Simulation summary

rev-vdW-DF2 predicts that subsurface interstitial N under the Co/Si-terminated CoSi(100) surface (1.3 N atoms/nm², most stable site 2.15 to 4.3 Å deep) has a N height above the topmost atoms of the clean surface of -2.84 angstrom, a nearest-neighbor N–Si distance of 1.73 angstrom, a nearest-neighbor N–Co distance of 1.84 angstrom and an atoms-in-molecules (AIM) charge of nitrogen of -1.81 e.
r²SCAN predicts that an O atom (bonded to 2 In, 1 Ga and 1 Zn at 1.99 to 2.30 Å) in In-Ga-Zn oxide (amorphous, 3:2:1 metal atomic ratio) (pristine structure from quench run 3) (remark: such values missed their lab check; a learned potential made the glass) has an oxygen-17 quadrupolar coupling C_Q of 2.55 MHz and a η<sub>Q</sub> of 0.59.
G0W0@ωB97X-D3(BJ)//ωB97X-D3(BJ) predicts that gaseous SiH2(nBu) (name: butyldihydridosilicon) (remark: not checked against measurements) has an IE of occupied level 7, numbered from the top with degenerate levels merged of 13.3 eV, an IE of occupied level 8, numbered from the top with degenerate levels merged of 14.2 eV, an IE of occupied level 9, numbered from the top with degenerate levels merged of 14.9 eV, an IE of occupied level 10, numbered from the top with degenerate levels merged of 15.9 eV, an IE of occupied level 11, numbered from the top with degenerate levels merged of 16.8 eV and an IE of occupied level 12, numbered from the top with degenerate levels merged of 17.2 eV.
r2SCAN molecular dynamics gives the recoil ejection of SiF2(OH) from the surface of SiO<sub>2</sub> (α-cristobalite) (101) having 4.9 F per nm², with HF added at 3.7 per nm² (single 13.49 eV recoil event, entire SiF<sub>2</sub>(OH) fragment knocked perpendicularly away from the surface, initially held by 1 Si–O bond with its Si atom 1.03 Å lower than the highest atom, lateral cell area 1.63 nm², 0 K) a largest displacement of any substrate atom when the SiF<sub>2</sub>(OH) fragment breaks free of the surface of 1.77 angstrom.
r²SCAN predicts that Zr at the (10-13)[1-210] symmetric tilt grain boundary of hcp Ru (1 solute atom per 0.67 nm²) (remark: this method missed its lab check) has an impurity segregation energy from substitutional solution in bulk ruthenium, energetically most favourable site (negative if bound) of -0.98 eV.
HSE06 (partly with r2SCAN force constants) + T-matrix and Boltzmann transport gives a Mg dopant on a C site in zinc-blende silicon carbide (q = 0, Mg displaced into an interstitial–vacancy-like geometry, n<sub>def</sub> = 1 × 10²⁰ cm⁻³) (remark: the same calculation in r2SCAN missed its lab check; may not be converged in the phonon mesh; from a small supercell, whose images affect the defect strongly) a phonon thermal conductivity at 300 K with the defect's mass mismatch but unchanged force constants of 481 W/mK and a lattice thermal conductivity at 300 K with defect scattering from force-constant changes only of 189 W/mK.
HSE06//r2SCAN+rVV10 gives a rearranged form of amorphous Si3N4 with F and NH, after adsorbing 1.7 HF per nm² (1.16 nm² cell) (remark: a rebuilt layer, which a real surface needn't reach; one patch of a glass that a learned potential made) a valence band edge of the top half of the slab, referenced to the vacuum level of -6.93 eV and a LUMO level of the upper half of the slab relative to vacuum of -1.52 eV.
r2SCAN on HSE06 geometries gives a F dopant on an O site neighboring a N dopant on an O site in α-alumina (charge +1, spin 1/2, about C1 symmetry, nucleus: O with 4 Al at 1.85 to 2.03 Å, 2.72 Å from the atom with the most spin) (remark: in a test radical the isotropic part was over 25% off the all-electron value) a ¹⁷O isotropic hyperfine coupling constant of -15.3 MHz and an anisotropic ¹⁷O hyperfine coupling constant b (A∥ = a + 2b) of -7.47 MHz.
LAK on r2SCAN geometries predicts that a Zn atom (neighbours O at 1.85, 1.93 and 2.02 Å; H at 1.86 Å; nearest metal Zn at 2.84 Å; 1.86 Å from the defect) at an O vacancy holding one H (charge +1; as H on metal; the missing O was bonded to 1 In and 3 Zn; nearest metals In at 1.8 Å, Zn at 2.1 Å, Zn at 2.3 Å, Zn at 3.1 Å and Zn at 3.3 Å) in amorphous In-Zn oxide (In:Zn = 1:1) (remark: such values missed their lab check; a learned potential made the glass; includes a lasting rearrangement of the glass) has a ⁶⁷Zn quadrupole coupling constant (C_Q) of -31.2 MHz and a η<sub>Q</sub> of 0.66.
rev-vdW-DF2 gives the band of the S-H stretch of SH bonded to three Mo (one mode per cell) at the reacting site after the step H2S → SH* + H* (H2S dissociates at a bond to H) on Mo(110)-(2×1)-O surface, 0.5 ML O in threefold hollows (supercell cross-section 1.1 nm²) (remark: the product may have lower forms) a ⟨d⟩ of the stretching bonds of 1.376 angstrom.
DD-PBE0 on HSE06 geometries gives Ge on Al's site next to S on N's site in wurtzite AlN [P63mc] (charge -1, spin 1/2, about Cs symmetry, nucleus: Al with 4 N at 1.89 to 1.92 Å and 1 Ge at 2.58 Å, 2.58 Å from the atom with the most spin, mean of 2 alike) (remark: the isotropic part lacks core polarization) an isotropic ²⁷Al HFCC of 3.57 MHz and a ²⁷Al anisotropic hyperfine constant b (A∥ = a + 2b) of 5.77 MHz.
r2SCAN+rVV10 gives monoclinic (P21/c) Hf0.5Zr0.5O2 with Be on 3.12% of the cation sites and compensating vacancies on 1.56% of the O sites (clamped to the polar phase's (111) plane at -2% biaxial strain, in its own lowest orientation, one quasi-random Zr16Hf15BeO63 cell) (remark: the monoclinic phase is strongly distorted) a (σ<sub>xx</sub> + σ<sub>yy</sub>)/2 with z along the plane normal, tensile positive of -1.9 GPa.
vdW-DF2 predicts that the HMDS molecule on a clean Cu(100) surface (intact molecule, surface coverage 0.99 nm^-2) (remark: the same calculation in r2SCAN+rVV10 missed its lab check) has a binding energy to the surface (negative if bound) of -0.61 eV.
rev-vdW-DF2 predicts that SiH3SiHSiH3 adsorbed on Si-terminated C54-TiSi2(111) precovered with 3.9 (Cp) per nm² (1.82 nm² cell) (remark: the layer rearranges into a higher form than its reference, and a lower one may exist; the layer has a lower arrangement that the search missed) has a net charge of the adsorbed species by Bader analysis of -0.75 e, an adsorbate-induced work function change of -0.04 eV and a top harmonic vibrational frequency of the adsorbed species of 2217 cm⁻¹.
r²SCAN predicts that an O atom (bonded to 4 In; 2.61 Å from the defect) at two interstitial H from a split H2 (charge 0; as one H on metal and a hydroxyl; the metals nearest to either H are In at 1.9 Å, In at 2.4 Å, Ga at 2.4 Å, In at 2.5 Å and In at 2.9 Å) in amorphous indium-gallium oxide (3:1 In:Ga) (remark: not checked against measurements; a learned potential made the glass; with the core hole its sign may differ) has an initial-state oxygen 1s core-electron binding energy minus its mean value in the film without defects of -0.17 eV and a ΔE<sub>B</sub>(O 1s, initial state) with respect to the same site in the defect-free cell of -0.08 eV.
ωB97M-V//r2SCAN+rVV10 predicts that the ligand transfer F* + SiCl3(CH3) → Cl* + SiFCl2(CH3), which hands Cl to a top Hf atom (originally bonded to 5 F and 1 O) on amorphous HfO<sub>2</sub> with 6.7 F/nm² (1.19 nm^2 surface supercell) (remark: r2SCAN+rVV10 missed its lab check on barriers; one patch of a glass that a learned potential made; the barrier may be largely the molecule's release from another site; the surface is metastable, as it has a lower form) has an activation energy from the adsorbed state of 0.85 eV, a TS energy relative to separated reactants of 0.05 eV, a backward barrier from the adsorbed product state of 0.88 eV and an E<sub>a</sub>,overall (largest rise from any state to a later one, incl. desorption) of 0.85 eV.
r2SCAN+rVV10 predicts that the etch step (*Ge)2(*GeH)Ge(OH) + H2O(g) → (*Ge)2Ge(OH)2 + *GeH2 (H2O breaking the Ge-Ge dimer bond) on H/Ge(100)-(2×1) with H-Ge-Ge-H dimers (supercell cross-section 1.28 nm²) (remark: so low a frequency is only rough) has a lower bound on the magnitude of the TS imaginary frequency of 130 cm⁻¹.
HSE06 on r2SCAN geometries gives an In atom (bonded to 6 O; 3.39 Å from the defect) at interstitial H (charge -1; as H on metal; nearest metals Zn at 1.7 Å, In at 1.9 Å, In at 2.3 Å, In at 3.1 Å and In at 3.4 Å) in amorphous indium-zinc oxide (5:1 In:Zn) (remark: such values missed their lab check, which had only other elements; a learned potential made the glass; usually not the lowest form at this charge) a ¹¹⁵In quadrupolar coupling constant C_Q of -281 MHz.
DD-r2SCAN predicts that a vacancy of As next to interstitial H in zinc-blende GaAs [F-43m] (net spin 0 μB at charge +2 and 1 μB at charge +1, in a metastable form at charge +1) (remark: one charge is never the lowest (negative U)) has a mass-weighted lattice relaxation ΔQ between the +2 and +1 charge states of 5.44 amu^½ Å and a peak atomic displacement for the +2/+1 charge-state pair of 0.58 angstrom.
r²SCAN predicts that interstitial Pd in alpha-Ga2O3 [R-3c] has a r<sub>min</sub>(Pd–O), charge state q = +4 of 1.94 angstrom, a r<sub>min</sub>(Pd–O), charge state q = +3 of 2.01 angstrom, a r<sub>min</sub>(Pd–O), charge state q = +2 of 2.15 angstrom, a r<sub>min</sub>(Pd–O), charge state q = +1 of 2.17 angstrom and a r<sub>min</sub>(Pd–O), charge state q = 0 of 2.07 angstrom.
PBEsol predicts that PdSi (palladium monosilicide) [Pnma] (MnP-type, b < a < c, (010)[100] shear, all other stress components relaxed) (remark: not checked against measurements) has an engineering shear strain γ at the ideal shear strength of 19.1 %.
PBE0-D3(BJ)//ωB97X-D3(BJ) gives the gas-phase protolysis RuOF4 + HI → RuOF3I + HF (remark: the same calculation in ωB97M-V missed its lab check on activation energies; part of the path wasn't followed, so the barrier may be higher) an enthalpy barrier at 298 K with respect to the free reactants on the singlet potential energy surface of 37.0 kJ mol⁻¹.
r2SCAN on r2SCAN+rVV10 geometries gives a C atom (bonded to 2 H and C, and to Ga of the surface) of intact adsorbed C2H4 on bare (10-10) face of GaN (at a coverage of 1.01/nm²) a Bader effective charge of carbon in the ground state of -0.40 e, an atoms-in-molecules (AIM) charge on C with the core vacancy present and its charge counted of -1.19 e and a Bader electrons gained by the adsorbate upon core-hole creation (overestimates the charge transfer) of 0.48.
r²SCAN predicts that interstitial H next to interstitial H in alpha-quartz GeO2 [P3121] (charge 0, C2 symmetry, local vibrational mode: the 3rd highest of 5, a rattling of H2 mixed with its rotation, which is far from harmonic, in a phonon gap) (remark: its lab check passed, but had no case like this) has a vibrational frequency in the harmonic approximation of 733 cm⁻¹.
ωB97M-V//ωB97X-D3(BJ) gives the fragmentation of gaseous Fe(CO)<sub>4</sub>(PF<sub>3</sub>) into Fe(CO)<sub>4</sub> and PF<sub>3</sub>⁻ upon electron capture (remark: not checked against measurements; the double hybrid and the other functionals disagree; a ground state's spin is unsure) an E<sub>th</sub> (thermochemical, 0 K) of 1.77 eV.
r2SCAN molecular dynamics gives the recoil ejection of AlCl from the surface of surface obtained by adding 4.8 Cl atoms per nm² to bare Al(111) (kick along the outward normal to the group fragment of 1 Al and 1 Cl as a whole with ligands that it shared with its neighbours, which has 9 Al-Al and 1 Cl-Al bonds to the surface and whose Al lies 5.60 Å below the highest atom, 0.83 nm² cell at 0 K, one trajectory after a recoil of 5.005 eV) an increase in potential energy at t = 14.52 fs of 0.50 eV, an increase in potential energy at t = 29.34 fs of 1.39 eV, an increase in potential energy at t = 45.73 fs of 2.27 eV, an increase in potential energy at t = 70.41 fs of 2.75 eV, an increase in potential energy at t = 107.65 fs of 3.12 eV and an increase in potential energy at t = 205.04 fs of 4.05 eV.
RPBE-D3//r2SCAN+rVV10 predicts that hexafluorobutadiene adsorbed on Si0.5Ge0.5(100)-(2×1), with one Cl on each dimer atom (intact molecule, surface coverage 0.82 nm^-2) (remark: not checked against measurements; one random arrangement of the alloy) has a binding energy to the surface (negative if bound) of -0.21 eV.
BEEF-vdW on rev-vdW-DF2 geometries predicts that an ordered monolayer of the sulfonic acid C6H6O3S (R-SO3H → RSO3* + ½ H2, R = phenyl) on bare Ir(111) substrate (remark: this kind of calculation missed its lab check) has a surface coverage that minimizes the energy per molecule (out of 3.93, 4.49 and 5.24) of 3.93 molecules/nm².
HSE06+D3(BJ) predicts that a W vacancy near the interface of amorphous HfO2 on monolayer WSe2 (3.2 Å into the monolayer WSe2 from interface 2, at a site bonded to 6 Se) (remark: one site in one model; this method missed its lab check) has an isotropic 77Se hyperfine splitting constant of the atom bearing the most spin density, in the +1 charge state of 28.3 MHz.
PBEsol predicts that the band of the umbrella of CH3 bonded to Al (2 modes per cell) at the reacting site before the step O-H* + O-AlMe2* → (O)2AlMe* + CH4 (earlier: AlMe3 monomer binds at O-H and loses Me as CH4) on InGaZnO<sub>4</sub> (amorphous, surface OH: 6.9 nm⁻²) (supercell cross-section 1.2 nm²) (remark: not checked against measurements; one small patch, and a learned potential made the glass; rough, from few k-points) has an infrared band strength per cell, summed over the two in-plane axes of 67 km/mol.
HSE06 gives H-decorated O vacancy near the interface of amorphous ZrO<sub>2</sub> on amorphous SiO<sub>2</sub> (within non-crystalline ZrO<sub>2</sub>, 0.3 Å from interface no. 1) (remark: one site in one model; shallow levels aren't counted; the passivant doesn't stay bonded at the defect; includes a wider rearrangement of the stack; its depth differs with its charge) a stable charge state at the a-ZrO<sub>2</sub> VBM of 3 e and an equilibrium charge state at E<sub>F</sub> = E<sub>C</sub> in a-ZrO<sub>2</sub> of -1 e.
r²SCAN predicts that an O atom (bonded to 4 In and 1 Ga at 2.09 to 2.54 Å) in In-Ga-Zn oxide (amorphous, 4:1:1 metal atomic ratio) (pristine structure from quench run 5) (remark: such values missed their lab check; a learned potential made the glass) has an oxygen-17 quadrupolar coupling C_Q of -2.07 MHz and a η<sub>Q</sub> of 0.34.